monoclinic SiO₂ (silicon dioxide) (space group No. 4), (100) surface, slab thickness = 13.1 Å by PBE -> average nearest-neighbour interatomic distance 1.603 Å, extent of the slab's atomic coordinates along the surface normal 12.01 Å, separation of the closest pair of atoms 1.545 Å
orthorhombic Ni₂Si (dinickel silicide) (space group No. 62), (001) surface, slab thickness = 10.5 Å by PBEsol -> average nearest-neighbour interatomic distance 2.288 Å, extent of the slab's atomic coordinates along the surface normal 9.376 Å, separation of the closest pair of atoms 2.181 Å
orthorhombic PbSnOF₂ (space group No. 59), (100) surface, slab thickness = 11.9 Å by PBEsol -> average nearest-neighbour interatomic distance 2.240 Å, extent of the slab's atomic coordinates along the surface normal 11.33 Å, separation of the closest pair of atoms 2.094 Å
orthorhombic lanthanum tantalate, (010) surface, slab thickness = 7.3 Å by PBEsol -> average nearest-neighbour interatomic distance 2.018 Å, extent of the slab's atomic coordinates along the surface normal 5.650 Å, separation of the closest pair of atoms 1.872 Å